Simulation summary

Formula, Space group, Case, Functional, Hole mass (harmonic mean over directions) [m_e]
GaInSe2, #8, "two-dimensional (2D) nanosheet, thickness 1 layer", r²SCAN, 3.748